Calculated properties

## OsK2Cs2O4 in C2/m
HSE results
volume: 22.4 Å³/atom

## Sc4SiPS2 in I-4m2
r²SCAN results
volume: 18.7 Å³/atom

## AlGa2AsP2 in C2221
GGA-PBEsol results
volume: 21.0 Å³/atom

## NaH2I in P21/m
PET-MAD-S 1.6+D3(BJ) (machine-learned potential) results
remark: doubtful
volume: 23.0 Å³/atom

## ZnPt4Fe in P4/mmm
MACE-MPA-0 (machine-learned potential) results
volume: 14.7 Å³/atom

## GaCo3 in I4/mmm
r2SCAN+rVV10 results
volume: 11.4 Å³/atom

## Al3NiPt2Zr2Hf in Amm2
r2SCAN+rVV10 results
volume: 16.9 Å³/atom

## DyIr2Si2 in I4/mmm
PET-OMat-S (machine-learned potential) results
volume: 16.6 Å³/atom

## CdIrSn2 in Cmcm
PET-MAD-S 1.6 (machine-learned potential) results
volume: 20.7 Å³/atom

## HfCa6Se5S3 in Fmm2
HSE results
volume: 26.2 Å³/atom

## AlAuHf in P-6m2
r2SCAN-L results
volume: 18.0 Å³/atom

## MgCN2 in P63/mmc
r²SCAN results
volume: 10.9 Å³/atom